Simulation summary

Formula & Symmetry & Method & Electron effective mass for density of states calculations [m0] & Effective density of states for electrons at T = 300 K [cm^-3] & Separation between the lowest conduction band and the next one of the same spin [eV] & Energy separation to the opposite-spin conduction band minimum [eV] & m_h* [m0] & Hole DOS effective mass [m0] \\
\hline
Rb2UBr4F2 & C2/m & r²SCAN+U & 23 & 2.7e+21 & 0.00 & 0.63 & 4.6 & 2.4 \\